{"compound": "(0001) surface of AlN with three fluorine atoms for every four outermost aluminum atoms", "system": "F atom (bonded to W; F-W 1.83 Å) of intact adsorbed WF6, 1.00 nm⁻² coverage", "method": "PBEsol ΔSCF on r2SCAN+rVV10 geometries", "remark": "not checked against measurements; the slab has an unscreened polarization field; a bond of the surface opens; less sure, as electrons probably drifted into a level that the hole pulls down", "F 1s binding energy shift relative to F bonded to W in gas-phase WF6 [eV]": -0.60}
{"compound": "acid hydrolysis of the Si–Cl bond in Si(SiH3)3–Cl (a cluster model of halogen-etched silicon) by H3O⁺ in aqueous solution", "system": "1 extra explicit H2O, 1 M etchant, direct path, no adduct", "method": "DLPNO-CCSD(T)/CBS//B3LYP-D4 plus ωB97M-V/SMD solvation", "remark": "this method missed its lab check; no saddle was found, so a constrained structure stands in for it; with so few waters the separated reactants lie too high, so the etchant seems too reactive", "Gibbs energy at 25 °C of the activated complex (forming Si···O, breaking Si···Cl) minus that of the isolated reactants [kJ mol⁻¹]": 123.1}
{"compound": "the aqueous equilibrium [La(H2O)9]³⁺ + SO4²⁻ ⇌ [La(SO4)(H2O)8]⁺ + H2O", "system": "ligand, in any protonation state: sulfate", "method": "ωB97M-V/SMD//B3LYP-D4 with 12 explicit outer waters", "remark": "this method missed its lab check; the method's mean absolute error on like measurements is 2.5 log units", "base-10 logarithm of the binding constant K at 25 °C": 3.9, "standard molar Gibbs energy of reaction at 25 °C [kJ mol⁻¹]": -22.5}
{"compound": "adsorbate-free W (110) facet", "system": "C atom (in CH3; bonded to 3 H, and to 3 W of the surface) of the adsorbed product of the step InMe3 → InMe2* + Me*, 0.88 nm⁻² coverage", "method": "PBEsol ΔSCF on r2SCAN+rVV10 geometries", "remark": "its lab check passed, but had no case like this; the product may have lower forms", "C 1s binding energy (referenced to the Fermi level, calibrated to one measured line) [eV]": 284.56}
{"compound": "step 1,5-COD* → cyclo[CCH2CH2CHCHCH2CH2CH]* + H* at Ir(100)", "system": "cod: 1,5-cyclooctadiene", "method": "optB88-vdW//rev-vdW-DF2", "remark": "not checked against measurements", "surface reaction energy ΔE, each adsorbate in its own cell [eV]": -0.10}
{"compound": "restructured form of amorphous Al2O3 with F", "system": "one impact of a neutral 35 eV Ar atom, incident along the surface normal, impact point 0.1 Å from the centre of the widest gap among the topmost atoms, path 0.39 Å from Al at 1.4 Å below the top and 1.55 Å from O at 0.9 Å below the top, substrate at 0 K", "method": "RPBE on r2SCAN geometries", "remark": "not checked against measurements; one trajectory, not a mean; a learned potential made the glass", "ΔE from the pre-impact slab and free projectile to the relaxed slab and everything that left it, at rest [eV]": 3.44}
{"compound": "Al3Ti (titanium trialuminide)", "space_group": "I4/mmm", "system": "freestanding [100]-oriented nanowire, 1.29 nm in diameter,, D0_22, 32-atom repeat unit (Al24Ti8)", "method": "PBEsol on rescaled r2SCAN geometries", "remark": "this method missed its lab check on elements' work functions", "work function [eV]": 3.98}
{"compound": "ZnO (zinc oxide)", "system": "substitutional nitrogen on the oxygen site complexed with the oxygen vacancy, charge +2, Cs symmetry, local vibrational mode: the only one", "method": "r2SCAN", "remark": "its lab check passed, but had no case like this", "ω_harm [cm⁻¹]": 665, "localised-mode wavenumber in the harmonic approximation for ¹⁵N rather than ¹⁴N on the defect's N site [cm⁻¹]": 646}
{"compound": "HfZrO4 (HZO)", "space_group": "Pc", "system": "nitrogen at an interstitial site, total magnetization (μB): 0 for q = +3, 1 for q = +2, metastable minimum for q = +2", "method": "HSE06", "(3+/2+) thermodynamic transition level above the valence band edge [eV]": 1.64, "(3+/2+) thermodynamic transition level below the conduction band edge [eV]": 3.98}
{"compound": "wurtzite GaN with Zn on 8.33% of the cation sites and Ti on 8.33% of the cation sites", "system": "(0001) film at -2% biaxial strain, one quasi-random Ga40Zn4Ti4N48 cell, lowest unconstrained path found for polarization reversal in 48 formula units", "method": "LDA", "remark": "not checked against measurements", "energy barrier to polarisation reversal, ΔEb [meV per formula unit]": 116.3}
{"compound": "baddeleyite (zirconia)", "system": "substitutional carbon on the oxygen site complexed with substitutional yttrium on the zirconium site, charge +3, at a 3-fold site of O, C1 symmetry, local vibrational mode: the highest of 3, mainly a stretch of O-C", "method": "r2SCAN", "remark": "its lab check passed, but had no case like this", "ω_harm [cm⁻¹]": 1311, "harmonic frequency with ¹³C substituted for ¹²C at the defect C atom [cm⁻¹]": 1280, "ω_harm (¹⁶O→¹⁸O, one O at 1.30 Å from defect C) [cm⁻¹]": 1287}
{"compound": "cassiterite (tin dioxide)", "system": "substitutional niobium on the tin site complexed with substitutional zinc on the tin site, charge 0, spin 1/2, about Cs symmetry, nucleus: Sn with 6 O at 2.01 to 2.14 Å, 2.14 Å from the atom with the most spin", "method": "r2SCAN on HSE06 geometries", "remark": "the isotropic part lacks core polarization", "¹¹⁹Sn isotropic hyperfine parameter [MHz]": 150, "axial component b of the tin-119 hyperfine tensor (A∥ = A_iso + 2b) [MHz]": 5.30}
{"compound": "SiO2(101) surface (α-cristobalite) bearing 4.9 OH/nm² as single silanols", "system": "reaction O-V(NEtMe)3* → O-V(NEtMe)(NMeCHMe)* + HNEtMe (hydrogen transfer between ligands; following O-H* + V(NEtMe)4 → O-V(NEtMe)3* + HNEtMe; the grafted V is bonded to one O of the surface), surface cell area 1.63 nm²", "method": "r2SCAN+rVV10", "net Bader charge of the reacting V atom at the saddle point [e]": 1.91, "net Bader charge of the reacting C atom at the saddle point [e]": 0.09, "net Bader charge of the reacting H atom at the saddle point [e]": 0.32, "net Bader charge of the reacting N atom at the saddle point [e]": -1.19}
{"compound": "non-crystalline In–Ga–Zn oxide with [In]:[Ga]:[Zn] = 1:1:2", "system": "O atom (bonded to 3 In and 1 Zn; 3.07 Å from the defect) at interstitial H (charge -1; as H on metal; nearest metals Zn at 1.7 Å, Ga at 1.7 Å, Zn at 2.6 Å, Ga at 3.2 Å and In at 3.3 Å)", "method": "LAK on r2SCAN geometries", "remark": "such values missed their lab check; a learned potential made the glass; usually not the lowest form at this charge; includes a lasting rearrangement of the glass", "¹⁷O NMR quadrupolar coupling parameter C_Q [MHz]": -1.93}
{"compound": "monolayer ZrSe2 on a polar monolayer of α-In2Se3-type Ga2Se3", "system": "1×1 on 1×1 cells, the polar layer strained to fit, the polar layer's dipole towards ZrSe2, which lies on its fourfold side", "method": "optB86b-vdW", "remark": "not checked against measurements; rough, as the gap is nearly or fully closed", "electrostatic potential offset of the upper vacuum from the lower vacuum [V]": 0.730}
{"compound": "Si (silicon)", "system": "substitutional gold dopant complexed with carbon at an interstitial site, M_tot = 0 μ_B at q = -1, M_tot = 1 μ_B at q = -2", "method": "r2SCAN", "remark": "the same atoms are lower as another defect; the spin is unsure; may be a broken-symmetry spin state; one charge would lose its carrier to a band; such values missed their lab check", "relaxation energy in charge state -1, from the equilibrium geometry of charge state -2 [eV]": 0.07, "mean number of phonons emitted (Huang–Rhys factor) on relaxing in charge state -1 from the charge -2 geometry": 3.3, "effective harmonic phonon energy of the q = -1 potential energy curve in the -1/-2 configuration coordinate diagram [meV]": 21, "relaxation energy in charge state -2, from the equilibrium geometry of charge state -1 [eV]": 0.05, "mean number of phonons emitted (Huang–Rhys factor) on relaxing in charge state -2 from the charge -1 geometry": 2.7, "effective harmonic phonon energy of the q = -2 potential energy curve in the -1/-2 configuration coordinate diagram [meV]": 20}
{"compound": "hexagonal lanthanum oxide", "space_group": "P-3m1", "system": "substitutional nitrogen on the oxygen site complexed with substitutional nitrogen on the oxygen site, charge -1, spin 1/2, on the O site with 6 La at a mean 2.73 Å and the O site with 4 La at a mean 2.39 Å, about Cs symmetry, nucleus: N with 4 La at 2.34 to 2.39 Å, part of the defect, 3.12 Å from the atom with the most spin", "method": "DD-PBE0 on HSE06 geometries", "remark": "this charge is never the stable one", "¹⁴N isotropic hyperfine coupling constant [MHz]": 2.87, "axial part b of the ¹⁴N hyperfine interaction (A∥ = a_iso + 2b) [MHz]": 2.99, "¹⁴N nuclear quadrupole coupling constant [MHz]": 0.80, "spin density integrated over the atom's Voronoi cell [electrons]": 0.058}
{"compound": "slab of Ge(111) whose top-layer atoms are each capped with one H", "system": "etch step (*Ge)3GeH + MeOH(g) → (*Ge)3Ge(OCH3) + H2(g) (MeOH replacing H), 1.25 nm² supercell", "method": "r2SCAN+rVV10", "remark": "this method missed its lab check on barriers", "activation barrier relative to the adsorbed reactants [eV]": 1.64, "ΔETS vs. isolated reactants [eV]": 1.43, "reverse activation barrier with respect to the adsorbed final state [eV]": 1.62, "overall reaction barrier, taken as the greatest climb from any state to a later one on the energy profile including desorption [eV]": 1.64}
{"compound": "molecular N2 at an interstitial site in a-In-Zn-O (In:Zn atomic ratio 1:1)", "method": "DD-PBE0", "remark": "a learned potential made the glass; not checked against measurements; a lower hop is often missed; one hop doesn't show how mobile it is", "site-to-site standard deviation of the lowest activation energy for a single N2 hop (sites beside voids, charge 0) [eV]": 0.79}
{"compound": "zinc-blende GaAs", "space_group": "F-43m", "system": "interstitial Fe, charge +2, spin 2, about C3v symmetry, nucleus: Fe with 4 As at 2.48 to 2.61 Å and 6 Ga at 2.86 to 3.00 Å, part of the defect and with the most spin", "method": "HSE06", "spin density integrated over the atom's Voronoi cell [electrons]": 3.421, "Ns↑ − Ns↓ in the atom's PAW sphere [electrons]": 0.023, "l = 1 component of the spin population in the atom's PAW sphere [electrons]": 0.025, "atomic d spin population ρd (PAW sphere) [electrons]": 3.298}
{"compound": "gas-phase protolytic ligand exchange between RuCl4 and (CH3)2NNH2 forming Ru(CH3N(CH3)NH)Cl3 and HCl", "method": "PBE0-D3(BJ)//ωB97X-D3(BJ)", "remark": "the same calculation in ωB97M-V missed its lab check on activation energies; the saddle lies below the separated products; a ground state's spin is unsure", "activation enthalpy at 298 K relative to the separated reactants on the singlet surface [kJ mol⁻¹]": -68.6}
{"compound": "amorphous indium-gallium oxide (2:1 In:Ga)", "system": "O atom (bonded to 1 In and 2 Ga; 2.60 Å from the defect) at interstitial H (charge +1; as a hydroxyl; nearest metals Ga at 2.2 Å, Ga at 2.5 Å, In at 2.7 Å, In at 2.8 Å and Ga at 2.8 Å)", "method": "HSE06 on r2SCAN geometries", "remark": "such values missed their lab check; a learned potential made the glass", "¹⁷O NMR quadrupolar coupling parameter C_Q [MHz]": -4.41}
{"compound": "β-Si3N4(0001) functionalized with NH2 at 6.0/nm² and NH at 6.0/nm²", "system": "band of the skeletal bend at C bonded to three C and Ru (mixed with the C-C stretch of CH2 bonded to two C; antisymmetric Ru-C stretch of CH bonded to two C and Ru; the lower in wavenumber of 2 such; one mode per cell) at the reacting site after the step N-H* + Ru(EtCp)(dmpd) → N-Ru(EtCp)* + Hdmpd (dmpd = 2,4-dimethylpentadienyl), 1.5 nm² supercell", "method": "r2SCAN+rVV10", "remark": "such values missed their lab check in r2SCAN+rVV10; the product may have lower forms", "harmonic vibrational wavenumber ν̃ [cm⁻¹]": 600, "ω_harm (D in place of H) [cm⁻¹]": 537}
{"compound": "wurtzite ZnS with Cd on 41.7% of the cation sites", "system": "stress-free, one quasi-random Zn28Cd20S48 cell", "method": "r2SCAN", "remark": "not checked against measurements", "a [Å]": 3.951, "c [Å]": 6.464}
{"compound": "F-terminated monoclinic HfO2(001) (7.6 bridging F/nm²)", "system": "surface Hf atom (bonded to 4 O and 2 F, and to N of the adsorbate; 0.9 Å below the adsorbate-free surface's top heavy atom; one of 2 alike) beside intact adsorbed HfCp(NMe2)3, 0.95 nm⁻² coverage", "method": "HSE06 ΔSCF on r2SCAN+rVV10 geometries", "remark": "its lab check passed, but had no case like this; one of several forms of this termination; the surface is metastable, as it has a lower form; its calibration, in a metal, may not carry over; less sure for a transition metal in a compound", "binding energy Eb of the hafnium 4f7/2 level with respect to the vacuum level of the surface without adsorbates (calibrated to one measured line) [eV]": 22.56}
{"compound": "TiAl (titanium aluminide)", "space_group": "P4/mmm", "system": "L1_0, shear on (001) along [100] with the remaining stress components relaxed to zero", "method": "r2SCAN", "linear-elastic shear modulus [GPa]": 124}
{"compound": "Rh(MeCp)(chd) adsorbed on Rh(211) precovered with 7.9 NH per nm²", "system": "1.78 nm² cell, chd: 1,3-cyclohexadiene", "method": "rev-vdW-DF2", "remark": "this method missed its lab check on clean surfaces", "adsorption energy, with more negative values meaning stronger binding [eV]": -1.00}
{"compound": "SiGe", "space_group": "F-43m", "system": "recoiling Si atom, bonded to 4 Ge, 144-atom cell at 0 K, kicked along [-1 0.15 0.55], 46° from pointing at a bonded neighbour, on a line that passes 1.1 Å from the Ge atom 4.5 Å ahead, one trajectory after a recoil of 29.7 eV", "method": "RPBE on r2SCAN geometries", "remark": "not checked against measurements", "maximum potential energy along the trajectory relative to the perfect crystal [eV]": 21.57}
{"compound": "N dangling bond (backed by two Si) near the interface of Si3N4 on GaN(1-100)", "system": "3.4 Å into the amorphous Si3N4 from interface 2, total charge 0, reaction: N• + H2 → N-H + H", "method": "RPBE", "remark": "one path at one site in one model; the released atom ends up bonded, not free; more than one step, with one saddle converged; not checked against measurements", "energy at the top of the minimum-energy path relative to the unreacted neutral dangling bond and isolated H2 [eV]": 0.99}
{"compound": "an extra Co atom in borophosphosilicate glass with three B and two P to 14 Si", "system": "charge -1, Fermi level at mid-gap, mean over cells' lowest sites", "method": "DD-PBE0 on r2SCAN geometries", "remark": "not checked against measurements; the glass is a bond-switching model", "formation energy with μ_Co set to the energy of an isolated Co atom [eV]": 0.22}
{"compound": "short-circuited W(110)/Hf0.5Zr0.5O2(001)/W(110) capacitor with a polar Pca2_1 film", "system": "8 cation layers, chemically ordered alloy, body-centered cubic W strained into lattice match with the film, sharp-interface monodomain model, P relative to Fm-3m fluorite, top-interface O excess of 1/2 per terminating cation, polarized from top to bottom", "method": "PBEsol on r2SCAN+rVV10 geometries", "remark": "not checked against measurements", "out-of-plane electric field in the film (negative when opposite to the polarization) [MV/cm]": 2.1}
{"compound": "MgO (magnesium oxide)", "system": "substitutional scandium on the magnesium site complexed with substitutional scandium on the magnesium site, lowest-energy structure taken separately for each charge", "method": "HSE06", "remark": "the pair may not be bound; not checked against measurements", "formation enthalpy change ΔHf of the defect (q = +2, EF = E_VBM) at -1.5% hydrostatic volumetric strain [meV]": 168, "formation enthalpy change ΔHf of the defect (q = +2, EF = E_VBM) at +1.5% hydrostatic volumetric strain [meV]": -157, "change in defect formation energy at -2% biaxial strain in the (001) plane, most favorable orientation, charge state +2, Fermi level at the VBM [meV]": 424, "change in defect formation energy at +2% biaxial strain in the (001) plane, most favorable orientation, charge state +2, Fermi level at the VBM [meV]": -217, "change in defect formation energy at -1% strain under uniaxial stress along [110] for charge state +2, most favorable orientation, Fermi level at the VBM [meV]": 135, "change in defect formation energy at +1% strain under uniaxial stress along [110] for charge state +2, most favorable orientation, Fermi level at the VBM [meV]": 18}